Relaxed structures from a DFT study of one H2 molecule in amorphous ZnSnO3

They can include metastable forms, forms that only their symmetry keeps from distorting, and reference structures, such as a clean host or a free molecule. Many lattices were held, and may come from another functional. Learned potentials proposed many of the starting structures, and made any amorphous part.

A cell of the film (63 O, 21 Sn and 21 Zn atoms), relaxed in r2SCAN+rVV10:
105
Lattice="10.8357 0.1535 0.0463 0.1577 10.8303 0.1235 0.0515 0.1211 10.7823" pbc="T T T"
Zn 6.108 5.053 0.198
Sn 9.115 2.753 0.287
Sn 0.855 4.451 0.293
O 5.343 1.038 0.398
O 1.45 8.905 0.373
O 9.122 6.743 0.63
O 7.447 10.273 0.607
Sn 3.911 2.482 0.691
O 4.204 9.317 0.659
Zn 3.826 7.395 0.867
Zn 7.819 8.214 0.886
O 2.711 4.193 1.025
O 7.666 4.169 1.103
O 9.675 9.098 1.054
O 0.186 2.814 1.29
Zn 2.309 10.434 1.272
Sn 0.199 7.516 1.438
O 5.073 6.043 1.706
Sn 5.696 10.122 1.674
Sn 9.298 10.875 1.834
O 8.262 1.808 1.87
Zn 8.831 5.413 2.084
O 2.719 1.567 2.238
O 4.846 3.278 2.342
O 2.611 6.858 2.319
Zn 6.798 3.025 2.438
O 6.541 8.416 2.369
O 10.775 5.81 2.472
Sn 3.554 4.934 2.72
O 10.84 0.514 2.864
Sn 0.888 2.206 3.104
O 2.921 9.93 3.075
O 5.385 0.206 3.3
O 0.404 8.395 3.28
Sn 5.962 6.795 3.447
O 7.58 5.593 3.527
O 2.02 3.941 3.645
O 8.632 10.198 3.62
Sn 2.368 8.173 3.915
Sn 3.527 0.728 3.955
O 10.283 3.533 4.035
O 7.07 2.425 4.314
O 4.759 5.3 4.326
O 4.392 8.046 4.286
Zn 7.105 0.466 4.366
Sn 0.472 5.112 4.429
Sn 10.45 10.078 4.61
O 1.748 1.344 4.808
Zn 8.845 2.715 4.944
Zn 5.632 3.62 4.915
O 1.933 6.466 4.863
O 4.282 2.228 5.207
O 6.702 7.404 5.268
Zn 8.054 5.943 5.435
O 1.449 9.385 5.43
O 9.701 0.945 5.51
O 9.92 6.304 5.498
Sn 5.394 8.864 5.829
O 3.985 10.398 5.898
Zn 2.534 2.891 6.002
O 9.646 9.062 6.127
O 6.686 10.351 6.124
O 1.169 4.23 6.24
O 6.708 4.648 6.322
Zn 2.5 5.792 6.59
Zn 5.344 5.958 6.726
Zn 4.774 1.102 6.804
O 8.648 2.917 6.915
Sn 2.149 10.498 6.944
Sn 10.291 7.508 7.202
Zn 8.038 9.475 7.231
O 3.923 4.777 7.281
O 4.923 7.716 7.346
Sn 9.698 1.299 7.499
O 2.778 1.431 7.465
O 1.468 7.102 7.524
O 8.254 7.693 7.9
O 5.941 1.896 8.028
Sn 7.096 3.522 8.001
Zn 0.224 4.181 7.973
O 0.453 10.651 7.959
O 9.883 5.787 8.159
O 2.825 9.47 8.533
O 10.738 2.533 8.627
O 8.553 10.854 8.563
O 5.673 10.102 8.99
Zn 1.719 2.026 9.063
O 7.069 5.131 9.096
O 10.611 8.398 9.113
Zn 3.613 4.958 9.2
Zn 5.453 8.06 9.171
O 1.812 4.07 9.323
Sn 1.81 7.901 9.363
Sn 8.543 6.443 9.511
Sn 6.754 0.688 9.566
O 7.815 2.422 9.646
Zn 3.928 10.543 9.726
O 3.642 6.99 9.768
Zn 10.321 10.135 9.837
O 4.884 3.857 10.185
O 9.89 4.562 10.339
O 6.785 7.315 10.351
O 2.759 1.18 10.454
O 9.947 0.927 10.77
O 1.08 6.511 10.751

A cell of the film with one added H2 (2 H, 63 O, 21 Sn and 21 Zn atoms), relaxed in r2SCAN+rVV10:
107
Lattice="10.8357 0.1535 0.0463 0.1577 10.8303 0.1235 0.0515 0.1211 10.7823" pbc="T T T"
Zn 6.089 4.879 0.216
O 5.189 0.941 0.347
Sn 9.118 2.764 0.326
Sn 0.855 4.439 0.287
O 1.427 8.905 0.398
O 4.424 9.089 0.406
O 9.091 6.729 0.639
O 7.392 10.342 0.643
Sn 3.853 2.44 0.699
Zn 3.832 7.282 0.823
Zn 7.79 8.241 0.895
O 2.71 4.181 1.017
O 9.629 9.112 1.03
O 7.681 4.156 1.126
O 0.193 2.825 1.324
Sn 0.133 7.514 1.415
Zn 1.932 10.563 1.402
O 5.141 5.979 1.664
Sn 5.587 10.056 1.677
Sn 9.245 10.888 1.804
O 8.311 1.847 1.949
Zn 8.819 5.421 2.114
O 2.709 1.593 2.29
O 4.857 3.24 2.306
O 2.694 6.799 2.326
O 6.527 8.4 2.394
Zn 6.814 3.082 2.523
O 10.761 5.835 2.498
O 0.109 0.328 2.699
Sn 3.589 4.888 2.707
O 3.091 9.905 2.923
Sn 0.896 2.232 3.139
O 0.484 8.441 3.212
O 5.412 0.227 3.269
Sn 5.968 6.743 3.449
H 8.647 8.081 3.44
O 2.032 3.953 3.649
O 7.545 5.467 3.562
H 9.089 7.498 3.605
O 8.682 10.252 3.626
Sn 2.431 8.174 3.848
Sn 3.561 0.726 3.968
O 10.298 3.548 4.062
Zn 7.106 0.492 4.344
O 4.759 5.264 4.309
O 4.416 8.02 4.293
O 7.054 2.446 4.37
Sn 0.505 5.125 4.437
Sn 10.515 10.099 4.573
O 1.763 1.33 4.811
Zn 8.838 2.748 4.945
O 1.916 6.521 4.87
Zn 5.613 3.631 5.039
O 6.737 7.407 5.231
O 4.297 2.196 5.262
O 1.523 9.424 5.349
O 9.76 0.975 5.457
Zn 8.046 5.931 5.459
O 9.921 6.277 5.498
Sn 5.43 8.843 5.821
O 4.004 10.367 5.889
Zn 2.555 2.868 6.048
O 9.72 9.083 6.093
O 6.711 10.35 6.091
O 1.209 4.243 6.251
O 6.723 4.687 6.39
Zn 2.537 5.826 6.571
Zn 4.819 0.997 6.889
O 8.655 2.911 6.919
Sn 2.169 10.463 6.949
Zn 5.431 5.992 6.968
Sn 10.298 7.492 7.169
Zn 8.08 9.486 7.177
O 3.946 4.807 7.28
O 4.978 7.77 7.394
Sn 9.711 1.28 7.455
O 2.785 1.391 7.493
O 1.46 7.116 7.523
O 8.258 7.67 7.752
O 0.439 10.6 7.924
O 5.968 1.969 8.016
Sn 7.15 3.551 8.048
Zn 0.215 4.187 7.972
O 9.858 5.787 8.171
O 10.748 2.515 8.566
O 2.807 9.452 8.563
O 8.537 10.863 8.552
O 5.545 10.29 8.833
Zn 1.7 2.011 9.06
O 10.548 8.365 9.126
Zn 3.597 4.934 9.196
O 7.038 5.177 9.151
Zn 5.354 8.252 9.247
O 1.804 4.05 9.318
Sn 1.777 7.893 9.38
Sn 8.512 6.551 9.473
Sn 6.703 0.715 9.557
O 7.788 2.435 9.707
O 3.589 6.932 9.729
Zn 10.264 10.135 9.801
Zn 3.833 10.574 9.816
O 4.844 3.774 10.162
O 6.869 7.552 10.214
O 9.91 4.529 10.324
O 2.603 1.158 10.537
O 9.942 0.935 10.764
O 1.063 6.505 10.769

A cell of the film with one added H2 (2 H, 63 O, 21 Sn and 21 Zn atoms), relaxed in r2SCAN+rVV10:
107
Lattice="10.8357 0.1535 0.0463 0.1577 10.8303 0.1235 0.0515 0.1211 10.7823" pbc="T T T"
Zn 6.136 5.053 0.224
Sn 9.147 2.695 0.319
O 1.363 8.959 0.334
O 5.348 1.081 0.401
Sn 0.842 4.467 0.35
O 9.232 6.712 0.525
O 7.426 10.267 0.646
Sn 3.886 2.495 0.681
O 4.102 9.378 0.654
Zn 3.875 7.418 0.881
O 2.71 4.195 1.055
Zn 7.803 8.026 1.127
O 9.597 9.013 1.127
O 7.654 4.139 1.221
O 0.208 2.77 1.297
Zn 2.304 10.418 1.284
Sn 0.209 7.503 1.402
Sn 5.625 10.189 1.643
O 5.084 6.03 1.72
Sn 9.231 10.803 1.829
O 8.277 1.765 1.896
Zn 8.923 5.36 1.963
O 2.694 1.51 2.239
O 4.82 3.24 2.345
O 2.634 6.867 2.302
O 6.312 8.491 2.329
Zn 6.736 2.867 2.413
O 10.863 5.732 2.398
Sn 3.575 4.932 2.748
O 10.798 0.488 2.857
Sn 0.885 2.165 3.112
O 7.941 6.604 3.052
O 2.888 9.889 3.113
O 5.36 0.24 3.299
O 0.374 8.333 3.289
Sn 5.957 6.854 3.446
O 8.609 10.1 3.641
O 2.063 3.876 3.676
Sn 2.344 8.126 3.929
Sn 3.501 0.694 3.97
O 10.291 3.497 4.037
O 7.066 2.367 4.304
O 4.924 5.256 4.279
Zn 7.097 0.418 4.382
Sn 0.504 5.057 4.432
O 4.346 7.977 4.37
H 8.219 4.882 4.577
Sn 10.473 10.122 4.603
Zn 8.643 7.493 4.658
O 1.706 1.273 4.838
O 2.048 6.348 4.8
Zn 8.812 2.757 4.994
Zn 5.611 3.51 4.957
O 4.233 2.177 5.228
O 6.76 7.542 5.207
H 7.873 4.797 5.251
O 10.071 6.428 5.43
O 9.624 0.916 5.517
O 1.388 9.323 5.46
Sn 5.355 8.838 5.875
O 9.492 8.932 5.941
O 3.95 10.362 5.911
Zn 2.538 2.904 6.06
O 6.624 10.367 6.165
O 1.116 4.198 6.261
O 6.433 4.391 6.474
Zn 2.454 5.78 6.603
Zn 4.782 1.07 6.811
Zn 5.343 5.862 6.821
Sn 2.117 10.518 6.92
O 8.594 2.892 6.972
Sn 10.31 7.515 7.212
O 3.813 4.731 7.31
Zn 7.989 9.498 7.256
O 4.997 7.634 7.377
Sn 9.669 1.298 7.508
O 2.765 1.423 7.479
O 1.494 7.15 7.489
O 8.286 7.751 7.927
O 0.383 10.587 7.866
Zn 0.181 4.154 8.019
O 5.898 1.797 8.124
Sn 7.028 3.451 8.104
O 9.908 5.806 8.171
O 2.814 9.49 8.506
O 10.745 2.486 8.641
O 8.553 10.836 8.573
Zn 1.74 2.063 9.072
O 7.108 5.101 9.145
O 10.645 8.406 9.088
O 5.685 10.022 9.051
Zn 3.586 4.963 9.23
Zn 5.489 8.022 9.221
Sn 1.84 7.909 9.349
O 1.786 4.073 9.367
Sn 8.532 6.468 9.484
Sn 6.769 0.623 9.602
O 7.802 2.38 9.717
Zn 3.921 10.558 9.69
O 3.673 7.015 9.777
Zn 10.378 10.118 9.848
O 4.89 3.876 10.19
O 2.773 1.197 10.444
O 9.893 4.501 10.358
O 6.808 7.274 10.422
O 1.148 6.517 10.734
O 9.944 0.865 10.793

A cell of the film with one added H2 (2 H, 63 O, 21 Sn and 21 Zn atoms), relaxed in r2SCAN+rVV10:
107
Lattice="10.8357 0.1535 0.0463 0.1577 10.8303 0.1235 0.0515 0.1211 10.7823" pbc="T T T"
Zn 6.109 5.034 0.192
Sn 9.033 2.716 0.289
Sn 0.815 4.411 0.316
O 5.258 0.963 0.382
O 1.513 8.857 0.467
O 7.408 10.176 0.547
O 9.137 6.678 0.592
O 4.381 9.171 0.585
Sn 3.841 2.432 0.695
Zn 3.858 7.349 0.896
Zn 7.797 8.13 0.906
O 9.667 9.036 1.012
O 2.658 4.14 1.056
O 7.658 4.135 1.185
Sn 0.211 7.48 1.409
Zn 1.944 10.562 1.428
O 10.857 3.013 1.475
O 7.996 1.633 1.649
O 5.113 5.976 1.722
Sn 5.697 10.087 1.721
Sn 9.247 10.803 1.76
Zn 8.895 5.364 2.058
O 2.602 1.563 2.273
O 2.645 6.799 2.329
Zn 6.688 2.91 2.407
O 4.769 3.187 2.355
O 6.571 8.392 2.419
O 10.831 5.791 2.467
O 0.086 0.257 2.678
Sn 3.557 4.888 2.718
O 2.963 9.899 3.03
H 9.067 2.017 3.226
Sn 0.777 2.223 3.199
O 5.401 0.238 3.32
O 0.412 8.316 3.28
O 7.827 5.94 3.532
Sn 5.97 6.758 3.47
O 8.636 10.147 3.559
O 2.032 3.895 3.685
Sn 3.501 0.717 3.932
H 9.31 1.727 3.871
Sn 2.41 8.151 3.889
O 7.053 2.541 4.298
O 10.274 3.652 4.264
O 4.796 5.26 4.288
O 4.422 8.036 4.284
Zn 7.284 0.586 4.451
Sn 0.589 5.141 4.488
Sn 10.463 10.014 4.552
O 1.661 1.288 4.824
O 2.066 6.463 4.887
Zn 8.553 7.168 4.914
Zn 5.513 3.577 5.003
Zn 8.485 3.612 5.093
O 4.205 2.175 5.231
O 6.696 7.446 5.299
O 1.426 9.333 5.417
O 9.509 0.741 5.462
O 10.068 6.271 5.605
Sn 5.383 8.899 5.832
O 9.508 8.804 5.893
O 3.938 10.369 5.887
Zn 2.46 2.814 6.014
O 6.699 10.376 6.1
O 1.304 4.286 6.314
O 6.723 4.505 6.278
Zn 2.666 5.83 6.63
Zn 4.726 1.037 6.843
Zn 5.657 6.013 6.829
O 8.634 2.932 6.929
Sn 2.126 10.441 6.957
Zn 8.04 9.492 7.209
O 4.119 4.889 7.34
Sn 10.377 7.516 7.273
Sn 9.679 1.302 7.36
O 5.007 7.742 7.371
O 2.744 1.378 7.465
O 1.553 7.129 7.543
O 0.34 10.539 7.795
O 8.336 7.755 7.947
O 5.883 1.868 8.041
Sn 7.036 3.477 7.999
Zn 0.241 4.174 7.975
O 9.965 5.82 8.249
O 10.799 2.472 8.463
O 8.55 10.874 8.534
O 2.789 9.503 8.598
O 5.6 10.133 8.918
Zn 1.726 2.01 9.056
O 7.048 5.115 9.062
O 10.678 8.429 9.137
Zn 3.634 4.942 9.21
Zn 5.421 8.119 9.236
O 1.819 4.027 9.358
Sn 1.855 7.892 9.414
Sn 8.516 6.429 9.489
Sn 6.707 0.651 9.562
O 7.755 2.399 9.638
Zn 10.248 10.177 9.726
O 3.661 6.967 9.791
Zn 3.893 10.514 9.867
O 4.867 3.82 10.235
O 9.888 4.449 10.292
O 6.775 7.265 10.346
O 2.655 1.155 10.509
O 1.08 6.465 10.73
O 9.976 0.923 10.759

A cell of the film with one added H2 (2 H, 63 O, 21 Sn and 21 Zn atoms), relaxed in r2SCAN+rVV10:
107
Lattice="10.8357 0.1535 0.0463 0.1577 10.8303 0.1235 0.0515 0.1211 10.7823" pbc="T T T"
Zn 6.035 5.083 0.14
Sn 9.134 2.72 0.204
Sn 0.841 4.492 0.273
O 1.428 8.954 0.276
O 5.366 1.06 0.407
O 9.145 6.873 0.496
Sn 3.865 2.472 0.639
O 7.437 10.232 0.617
O 4.135 9.361 0.66
Zn 3.81 7.43 0.841
Zn 7.788 8.187 0.874
O 2.688 4.219 0.985
O 7.543 4.193 1.074
O 9.734 9.113 1.137
O 0.193 2.791 1.231
Zn 2.338 10.452 1.249
Sn 0.29 7.511 1.418
O 5.005 6.077 1.702
Sn 5.658 10.145 1.654
O 8.245 1.845 1.831
Zn 8.848 5.419 1.856
Sn 9.213 10.873 1.872
O 2.663 1.514 2.166
O 2.506 6.926 2.221
Zn 6.706 2.97 2.337
O 4.763 3.255 2.303
O 6.481 8.445 2.331
O 10.821 5.779 2.358
Sn 3.528 4.93 2.678
O 10.776 0.491 2.897
Sn 0.806 2.201 3.061
O 2.827 9.911 3.091
O 5.346 0.216 3.288
O 7.836 6.131 3.337
O 0.367 8.308 3.326
Sn 5.939 6.816 3.425
O 1.998 3.889 3.579
O 8.607 10.231 3.714
Sn 3.478 0.708 3.923
Sn 2.363 8.141 3.919
O 10.204 3.59 4.077
H 9.036 1.574 4.249
O 6.997 2.519 4.228
O 4.79 5.29 4.24
O 4.373 8.049 4.266
Zn 7.018 0.571 4.408
Sn 0.511 5.089 4.378
Sn 10.492 10.01 4.619
O 1.7 1.34 4.705
O 2.069 6.348 4.752
Zn 8.537 7.249 4.787
H 9.36 1.494 4.919
Zn 5.508 3.608 4.932
Zn 8.485 3.508 5.066
O 4.208 2.211 5.184
O 6.658 7.455 5.266
O 10.003 6.232 5.506
O 1.427 9.186 5.51
Sn 5.292 8.906 5.848
Zn 2.439 2.824 5.898
O 9.457 8.775 5.872
O 3.885 10.423 5.882
O 10.534 0.45 6.13
O 6.675 10.323 6.105
O 1.229 4.232 6.205
O 6.847 4.437 6.182
Zn 2.733 5.738 6.465
Zn 4.574 1.125 6.842
O 8.566 2.569 6.835
Zn 5.814 5.986 6.795
Sn 1.857 10.563 6.945
O 4.2 4.865 7.232
Sn 10.335 7.41 7.206
Zn 7.998 9.419 7.227
O 5.021 7.67 7.34
O 2.619 1.466 7.397
O 1.516 6.836 7.497
Sn 9.712 1.258 7.822
Sn 7.063 3.388 7.918
Zn 0.352 4.211 7.925
O 5.835 1.815 8.046
O 8.328 7.685 7.956
O 9.921 5.731 8.217
O 2.834 9.424 8.344
O 0.55 0.187 8.494
O 8.485 10.773 8.557
O 10.806 8.58 8.824
O 10.479 2.76 8.877
O 7.014 5.093 8.889
O 5.644 10.019 9.048
Zn 1.547 1.943 9.103
Zn 3.646 4.899 9.084
Sn 1.891 7.841 9.217
Zn 5.448 8.011 9.177
O 1.819 4.036 9.314
Sn 8.496 6.339 9.489
Sn 6.716 0.629 9.562
O 7.781 2.374 9.604
Zn 3.849 10.485 9.634
O 3.68 6.988 9.75
Zn 10.631 10.049 10.099
O 4.864 3.85 10.162
O 2.788 1.169 10.383
O 6.733 7.175 10.358
O 9.78 4.683 10.556
O 1.058 6.549 10.63
O 9.872 0.899 10.806

A cell of the film (63 O, 21 Sn and 21 Zn atoms), relaxed in r2SCAN+rVV10:
105
Lattice="10.8357 0.1535 0.0463 0.1577 10.8303 0.1235 0.0515 0.1211 10.7823" pbc="T T T"
Zn 6.091 4.871 0.232
Sn 9.122 2.747 0.33
Sn 0.851 4.435 0.297
O 5.209 0.961 0.352
O 1.443 8.892 0.413
O 4.418 9.11 0.421
O 9.091 6.715 0.628
O 7.405 10.34 0.625
Sn 3.847 2.444 0.698
Zn 3.83 7.301 0.833
Zn 7.797 8.225 0.904
O 2.708 4.184 1.026
O 9.635 9.089 1.031
O 7.677 4.133 1.147
O 0.194 2.811 1.328
Sn 0.149 7.502 1.416
Zn 1.94 10.56 1.401
O 5.138 5.989 1.667
Sn 5.614 10.069 1.664
Sn 9.254 10.861 1.808
O 8.311 1.818 1.948
Zn 8.833 5.408 2.1
O 2.704 1.589 2.29
O 4.851 3.238 2.306
O 2.682 6.804 2.325
O 6.539 8.414 2.391
Zn 6.796 3.011 2.497
O 10.777 5.817 2.481
O 0.102 0.315 2.71
Sn 3.592 4.894 2.714
O 3.054 9.907 2.945
Sn 0.892 2.224 3.146
O 0.445 8.402 3.235
O 5.409 0.226 3.265
Sn 5.976 6.768 3.447
O 7.604 5.581 3.554
O 8.673 10.201 3.618
O 2.036 3.949 3.655
Sn 2.415 8.172 3.856
Sn 3.558 0.725 3.967
O 10.298 3.55 4.063
Zn 7.117 0.47 4.341
O 4.786 5.267 4.303
O 4.409 8.026 4.287
O 7.051 2.435 4.36
Sn 0.506 5.127 4.437
Sn 10.495 10.077 4.575
O 1.76 1.326 4.819
Zn 8.832 2.752 4.935
O 1.935 6.507 4.869
Zn 5.624 3.629 5.04
O 6.729 7.433 5.24
O 4.298 2.198 5.259
O 9.736 0.967 5.444
O 1.507 9.413 5.358
Zn 8.062 5.989 5.46
O 9.94 6.301 5.495
Sn 5.413 8.852 5.822
O 3.991 10.37 5.885
Zn 2.555 2.87 6.047
O 9.707 9.085 6.11
O 6.695 10.362 6.098
O 1.208 4.244 6.255
O 6.738 4.702 6.381
Zn 2.538 5.823 6.578
Zn 4.824 0.999 6.885
O 8.657 2.918 6.91
Zn 5.434 6 6.949
Sn 2.161 10.471 6.944
Sn 10.303 7.495 7.174
Zn 8.06 9.479 7.177
O 3.954 4.813 7.285
Sn 9.706 1.283 7.442
O 4.964 7.772 7.392
O 2.787 1.394 7.493
O 1.464 7.115 7.527
O 8.253 7.662 7.745
O 0.43 10.603 7.913
O 5.971 1.98 8.012
Sn 7.156 3.562 8.042
Zn 0.216 4.187 7.979
O 9.861 5.789 8.178
O 8.533 10.865 8.542
O 10.748 2.511 8.56
O 2.798 9.461 8.562
O 5.542 10.295 8.832
Zn 1.702 2.015 9.058
O 10.55 8.372 9.125
Zn 3.598 4.942 9.201
O 7.036 5.174 9.164
Zn 5.347 8.246 9.245
O 1.806 4.049 9.326
Sn 1.779 7.897 9.382
Sn 6.705 0.722 9.549
Sn 8.504 6.554 9.469
O 7.799 2.436 9.698
O 3.594 6.945 9.736
Zn 10.244 10.139 9.783
Zn 3.833 10.576 9.811
O 4.84 3.782 10.169
O 6.869 7.565 10.21
O 9.91 4.514 10.331
O 2.609 1.16 10.535
O 9.95 0.919 10.768
O 1.06 6.499 10.755

A cell of the film (63 O, 21 Sn and 21 Zn atoms), relaxed in r2SCAN+rVV10:
105
Lattice="10.8357 0.1535 0.0463 0.1577 10.8303 0.1235 0.0515 0.1211 10.7823" pbc="T T T"
Zn 6.118 5.056 0.206
Sn 9.114 2.717 0.299
Sn 0.84 4.456 0.322
O 5.359 1.056 0.412
O 1.422 8.928 0.356
O 9.17 6.733 0.58
O 7.444 10.248 0.612
Sn 3.895 2.482 0.68
O 4.154 9.358 0.681
Zn 3.856 7.415 0.882
O 2.7 4.184 1.041
Zn 7.809 8.136 0.956
O 9.657 9.056 1.07
O 7.646 4.143 1.173
O 0.178 2.788 1.296
Zn 2.318 10.421 1.278
Sn 0.219 7.5 1.415
O 5.068 6.035 1.712
Sn 5.679 10.151 1.667
Sn 9.26 10.828 1.823
O 8.245 1.765 1.863
Zn 8.893 5.365 2.004
O 2.687 1.521 2.225
O 4.815 3.243 2.342
O 2.601 6.869 2.293
O 6.455 8.445 2.343
Zn 6.741 2.911 2.407
O 10.842 5.752 2.42
Sn 3.556 4.93 2.727
O 10.796 0.493 2.867
Sn 0.866 2.174 3.104
O 2.862 9.908 3.11
O 5.364 0.207 3.312
O 7.848 6.202 3.346
O 0.361 8.341 3.292
Sn 5.947 6.821 3.449
O 8.597 10.134 3.612
O 2.046 3.882 3.656
Sn 2.336 8.14 3.922
Sn 3.498 0.706 3.951
O 10.28 3.513 4.05
O 7.07 2.408 4.292
O 4.845 5.27 4.28
O 4.354 8.019 4.314
Zn 7.111 0.453 4.387
Sn 0.512 5.065 4.431
Sn 10.432 10.09 4.603
O 1.708 1.3 4.819
O 2.033 6.378 4.811
Zn 8.558 7.243 4.833
Zn 8.8 2.798 4.994
Zn 5.613 3.56 4.952
O 4.248 2.189 5.204
O 6.7 7.522 5.247
O 9.587 0.896 5.513
O 10.075 6.34 5.517
O 1.374 9.335 5.458
Sn 5.334 8.871 5.852
O 9.475 8.878 5.934
O 3.934 10.38 5.896
Zn 2.531 2.882 6.009
O 6.63 10.373 6.155
O 1.171 4.209 6.253
O 6.548 4.459 6.383
Zn 2.516 5.793 6.594
Zn 4.772 1.087 6.798
Zn 5.448 5.919 6.788
Sn 2.113 10.511 6.926
O 8.64 2.92 6.954
Sn 10.335 7.52 7.241
Zn 7.988 9.476 7.246
O 3.911 4.797 7.309
O 4.96 7.67 7.357
Sn 9.666 1.297 7.501
O 2.763 1.426 7.46
O 1.517 7.144 7.497
O 0.377 10.588 7.864
Sn 7.043 3.476 8.029
Zn 0.203 4.15 7.975
O 8.307 7.735 7.952
O 5.907 1.826 8.083
O 9.956 5.814 8.21
O 2.812 9.498 8.518
O 10.754 2.493 8.624
O 8.544 10.835 8.56
O 5.684 10.039 9.036
Zn 1.747 2.057 9.061
O 7.094 5.099 9.111
O 10.665 8.422 9.1
Zn 3.603 4.959 9.21
Zn 5.478 8.023 9.188
O 1.798 4.068 9.348
Sn 1.85 7.907 9.358
Sn 8.546 6.421 9.501
Sn 6.759 0.647 9.581
O 7.807 2.393 9.665
Zn 3.932 10.541 9.713
O 3.67 7.011 9.783
Zn 10.358 10.13 9.849
O 4.884 3.866 10.193
O 2.778 1.187 10.437
O 9.874 4.528 10.359
O 6.79 7.263 10.381
O 1.108 6.508 10.723
O 9.946 0.897 10.778

A cell of the film (63 O, 21 Sn and 21 Zn atoms), relaxed in r2SCAN+rVV10:
105
Lattice="10.7481 0.1436 -0.1822 0.1465 10.5261 0.0499 -0.184 0.0464 11.1782" pbc="T T T"
O 6.611 7.505 -0.069
O 6.515 1.877 -0.011
O 1.636 6.429 0.529
Zn 6.264 5.499 0.566
Sn 4.801 8.207 0.553
O 4.537 6.243 0.678
O 0.039 1.218 0.804
O 9.334 3.938 0.843
O 5.833 9.942 0.788
Zn 7.894 8.668 1.004
O 9.22 7.089 1.087
Sn 3.093 5.025 1.152
O 3.38 1.131 1.276
O 1.543 3.637 1.38
Sn 0.301 7.624 1.487
O 8.998 10.283 1.501
Zn 5.458 1.409 1.667
O 1.149 9.353 1.918
O 4.355 3.517 1.983
O 7.084 4.968 2.159
O 3.979 8.417 2.374
Sn 10.473 0.448 2.455
Sn 8.453 3.462 2.544
Sn 2.685 2.496 2.641
Zn 2.879 10.102 2.579
O 6.794 7.933 2.668
O 6.818 2.325 3.033
O 3.143 5.517 3.11
O 1.474 1.098 3.344
O 0.717 6.906 3.343
O 9.653 2.098 3.39
O 4.61 0.32 3.529
Sn 7.517 6.288 3.618
Zn 5.31 3.67 3.746
O 9.171 5.017 3.715
Sn 5.508 9.033 3.786
Sn 2.852 7.238 3.997
O 10.395 9.871 4.124
O 3.572 2.717 4.438
O 2.617 9.157 4.466
O 6.494 4.947 4.732
Zn 7.036 1.409 4.76
Sn 0.12 5.586 4.796
O 4.836 7.455 4.797
O 8.652 7.453 4.788
O 1.004 3.808 4.898
O 6.971 9.899 4.938
Zn 0.18 2.075 5.123
Zn 3.477 0.828 5.193
Sn 8.966 9.433 5.392
O 1.928 6.28 5.548
Zn 2.776 4.05 5.716
Zn 1.234 9.568 5.699
O 8.664 0.949 5.887
O 5.903 2.501 5.883
O 1.559 0.935 6.042
O 10.143 5.893 6.501
O 4.306 4.938 6.586
O 10.581 8.871 6.551
Sn 6.33 4.292 6.679
Zn 8.458 6.78 6.695
Zn 4.622 6.887 6.704
O 4.603 10.586 6.795
Zn 6.488 9.941 7.061
O 10.512 2.647 7.221
O 6.664 6.299 7.175
O 3.22 8.117 7.192
O 8.103 8.826 7.165
Zn 1.615 6.998 7.33
O 8.142 3.72 7.444
Zn 4.912 1.857 7.577
O 3.051 2.802 7.582
Sn 8.69 1.756 7.745
Zn 10.052 4.496 7.799
Sn 1.468 1.628 7.975
O 6.835 0.989 8.233
O 1.929 5.261 8.317
Sn 3.794 9.534 8.421
O 5.564 3.561 8.516
Sn 9.73 8.715 8.501
O 9.772 0.203 8.638
O 1.938 10.291 8.628
Sn 3.762 4.582 8.666
O 5.759 8.982 8.792
O 4.657 6.389 8.941
O 0.74 7.637 8.947
O 8.623 7.092 9.052
Sn 6.558 6.975 9.156
O 4.242 0.823 9.41
O 8.885 2.284 9.835
O 10.322 4.838 9.752
O 1.303 2.218 9.901
Zn 6.998 3.273 9.947
Zn 1.088 5.969 9.874
Sn 6.073 0.248 10.077
O 7.134 5.18 10.182
Zn 1.483 9.116 10.175
O 3.337 8.808 10.347
O 7.905 9.71 10.258
O 3.375 4.002 10.573
Sn 9.272 0.365 10.703
Zn 3.147 1.996 10.674
O 10.457 9.082 10.666
Zn 8.897 5.785 10.835
Sn -0.082 3.076 11.106
